Simulation summary

- intermetallic NbMo₅Ir₂ [P4̄m2], neutral V_Mo (site 2 of 2), 32-atom cell, chemical potentials of the pure elements: r2SCAN formation energy 1.73 eV
- LaAg2Al3 [P6/mmm], neutral Ag vacancy, 36-atom cell, from the pure elements: BLYP (remark: doubtful: it includes the strain energy of another functional's geometry) formation energy 0.08 eV
- indium telluride In₃Te [R3̄m], neutral Cᵢ, 28-atom cell, chemical potentials of the pure elements: PBEsol formation energy 3.04 eV
- GeSe₄Sn [P4̄2c], neutral Sn_Ge, 24-atom cell, chemical potentials of the pure elements: SevenNet-0+D3(BJ) (machine-learned potential) (remark: doubtful: it relaxed to a cell whose proportions differ from the given one's by over 8%) formation energy -0.11 eV
- Pb6S5Te [C2/m], neutral S vacancy (site 2 of 3), 36-atom cell, from the pure elements: r2SCAN+rVV10+SOC (remark: doubtful: it includes the strain energy of another functional's geometry) formation energy 2.41 eV
- K3Ag2F7 [Ccce], neutral Ag vacancy, 24-atom cell, from the pure elements: PET-MAD-S 1.6 (machine-learned potential) formation energy 2.39 eV
- intermetallic Zr₆AuBi₂ [P31m], neutral Hᵢ, 27-atom cell, chemical potentials of the pure elements: HSE06 (remark: doubtful: it includes the strain energy of another functional's geometry) formation energy -0.63 eV
- Y2Au3AgGa4 [P-4m2], neutral Au vacancy (5-fold site), 30-atom cell, from the pure elements: PBEsol formation energy 1.49 eV
- strontium yttrium chromium oxide SrYCr₂O₈ [I4̄m2], neutral V_Cr (site 1 of 2), 36-atom cell, chemical potentials of the pure elements: LDA (remark: doubtful: it includes the strain energy of another functional's geometry) formation energy 12.54 eV
- Ba3ScZr2O9 [P-3m1], neutral Ba-on-Zr antisite, 30-atom cell, from the pure elements: PBEsol formation energy 6.94 eV
- InGaAl4As6 [P3m1], neutral Al-on-As antisite (site 2 of 6), 48-atom cell, from the pure elements: mBEEF (remark: doubtful: it includes the strain energy of another functional's geometry) formation energy 3.75 eV
- Cl₆K₂NaSb [R3], neutral Clᵢ, 30-atom cell, chemical potentials of the pure elements: r2SCAN formation energy 0.38 eV